CrRu3 [No. 44] | r2SCAN meta-GGA | worst-axis ρ0λ 15.5 ×10⁻¹⁶ Ω m²
Rh2RuIrSe8 [P2/m] | r2SCAN meta-GGA | worst-axis ρ0λ 19.7 ×10⁻¹⁶ Ω m²
Co2AuTa4Se12 [C2/m] | r2SCAN+rVV10 | worst-axis ρ0λ 193 ×10⁻¹⁶ Ω m²
Hf2Rh3Al [No. 164] | r2SCAN meta-GGA | worst-axis ρ0λ 26.0 ×10⁻¹⁶ Ω m²